Task: estimate the DFT (r2SCAN) result for Ti4GaSiC2 [P-6m2].
Answer: formation energy -0.89 eV per atom

Q: What does DFT (LDA) give for BaPbF6 [R-3m]?
A: The formation energy is -2.92 eV per atom.

Q: What does MS1 give for SrAl [Cmcm] (remark: doubtful: it relaxed to a cell whose proportions differ from the given one's by over 8%)?
A: The formation energy is -0.22 eV per atom.

Task: estimate the DFT-PBEsol result for ZrCu2Sn [Fm-3m].
Answer: formation energy -0.21 eV per atom

Q: What does r2SCAN+SOC give for SrCuSF [P4/nmm]?
A: The formation energy is -2.32 eV per atom.

Task: estimate the BEEF-vdW result for TiNi2Al9 [P-1].
Answer: formation energy -0.24 eV per atom

Task: estimate the MACE-MPA-0 (machine-learned potential) result for Ni2B [P-62m].
Answer: formation energy -0.24 eV per atom
In the lab, Ni2B (tetragonal, I4/mcm) shows a formation enthalpy of -0.22 eV/atom (298 K).

Task: estimate the vdW-DF-cx result for LiCuS [P63/mmc].
Answer: formation energy -0.81 eV per atom

Q: What does DFT-PBEsol give for Zn2C [P63/mmc]?
A: The formation energy is 0.96 eV per atom.

Q: What does DFT (r2SCAN) give for Pt3Ni2 [C2/m]?
A: The formation energy is -0.09 eV per atom.

Task: estimate the SCAN result for CaLa2Zn [P4mm] (remark: doubtful: it includes the strain energy of another functional's geometry).
Answer: formation energy -0.14 eV per atom

Task: estimate the DFT (r2SCAN) result for ordered Ga0.8Al0.2P [I-4].
Answer: formation energy -0.57 eV per atom